Simulation summary

compound	space group	case	functional	remark	result
Y8Fe2InGa5	I4/mmm	-	PET-OMat-S (machine-learned potential)	-	formation energy -0.40 eV atom⁻¹
Sn4S6TeSe	Pm	-	r²SCAN+D3(BJ)	-	calculated density 4.700 g/cm3; ⟨d_NN⟩ 2.555 Å; length of lattice vector a 6.545 Å; unit-cell edge length b 3.704 Å; lattice parameter c 12.74 Å; cell angle beta (conventional cell) 91.78 °
Ca2Ag	Pnma	-	DFT (r2SCAN)	-	computed E_gap 0.00 eV
ZnSnO3	P4/mbm	-	DFT (LDA)	-	formation energy -1.49 eV atom⁻¹
TeS	P1	at 1 GPa	DFT-PBEsol	-	computed minimum direct band gap 0.542 eV
CGeSi	P-3m1	-	rMS-RPBEl	doubtful: it includes the strain energy of another functional's geometry	formation energy 1.22 eV atom⁻¹
Nb2RuIrO8	Imm2	+0.5% biaxial strain in the (001) plane	TM	-	magnetization M 0.08 Bohr magnetons per atom
AgZnIn2	R-3m	-	r²SCAN+rVV10+SOC	-	average volume per atom 20.1 Å³/atom